TaMoS3Se in P3m1, neutral Mo-on-S antisite (site 1 of 3), 24-atom cell, from the pure elements
functional: PET-OMat-S (machine-learned potential)
remark: doubtful: it includes the strain energy of another functional's geometry
formation energy: 4.57 eV

ordered Ge0.4Si0.6 in R3m, neutral antisite Si on the Ge sublattice (site 1 of 4), 40-atom cell, Ge-rich
functional: DFT-PBEsol
remark: doubtful: it includes the strain energy of another functional's geometry
formation energy: -0.07 eV

gallium vanadium telluride GaVTe4 in P2/m, neutral vacant vanadium site, 24-atom cell, from the pure elements
functional: PBE+D3(BJ)
formation energy: 2.05 eV

cadmium(II) oxide in Imm2, neutral interstitial Cu, under -1% of biaxial strain in the (110) plane, 32-atom cell, O-rich
functional: MACE-MPA-0 (machine-learned potential)
formation energy: 1.09 eV

TiHfCN in P4/mmm, neutral antisite N on the C sublattice, under -1% of biaxial strain in the (001) plane (on the ordered crystal's own axes), 32-atom cell, from the pure elements
functional: DFT-PBE
remark: doubtful: it includes the strain energy of another functional's geometry
formation energy: -1.94 eV

CsLiSO4 in P63, neutral O vacancy (5-fold site), 28-atom cell, from the pure elements
functional: DFT (LDA)
remark: doubtful: it includes the strain energy of another functional's geometry
formation energy: 3.61 eV

tantalum tungsten molybdenum sulfide TaWMoS6, neutral vacant S site (next to 1 Mo and 2 Ta) in a sheet, 27-atom cell, from the pure elements
functional: DFT (r2SCAN)
formation energy: 3.28 eV

ZrO2 in Pca21, neutral H interstitial, 24-atom cell, O-rich
functional: DFT-PBE
remark: doubtful: it includes the strain energy of another functional's geometry
formation energy: 2.45 eV

tetragonal iron hemiboride, neutral vacant B site, 24-atom cell, B-rich
functional: PET-OMat-S (machine-learned potential)
formation energy: 1.51 eV

zinc-blende aluminium phosphide, neutral vacant Al site, 54-atom cell, P-rich
functional: DFT (r2SCAN)
remark: doubtful
formation energy: 4.00 eV

calcium palladium oxide CaPd3O4 in Pm-3n, neutral vacant O site, 32-atom cell, from the pure elements
functional: RPBE
remark: doubtful: it includes the strain energy of another functional's geometry
formation energy: 2.41 eV

Hf2S3Se in P3m1, neutral Se vacancy, 24-atom cell, from the pure elements
functional: AM05
remark: doubtful: it includes the strain energy of another functional's geometry
formation energy: 3.59 eV